| crystal | space group | case | theory | remark | result |
|---|---|---|---|---|---|
| SrPS4 | P-1, #2 | - | PBEsol | - | calculated band gap E_g 1.90 eV |
| YBO2Se | Cmc2_1, #36 | S incorporated on the O sublattice (S_O) (next to 2 B), 1 in every 12 substituted | r2SCAN | - | lattice parameter along the a axis 5.627 Å; b-axis lattice constant 16.64 Å; c lattice constant 4.160 Å; avg. dopant–NN distance (2 neighbors) 1.844 Å; relative change in mean atomic volume -0.418 % |
| NiZr3Hf3Sb2 | P31m, #157 | - | MS-B86bl | - | density of states within about 0.4 eV of the Fermi energy 0.721 states/eV per atom |
| Nb4CdCaO12 | C2/m, #12 | - | PBEsol | doubtful | reciprocal of the direction-averaged inverse hole effective mass 1.326 m₀ |